1. ScHfZrAl3 (Imm2): PBEsol energy of formation -0.4 eV/atom